Simulation summary

Formula, Symmetry, Case, Functional, Remark, Result
SnPtO4, I41md, "(110) surface, 9.3 Å film", LDA, -, ionization energy 6.93 eV
monoclinic molybdenum tin sulfide MoSn4S10, C2/m, "two-dimensional (2D) nanosheet, thickness of 2 layers", HSE06, doubtful, computed electronic band gap 0.37 eV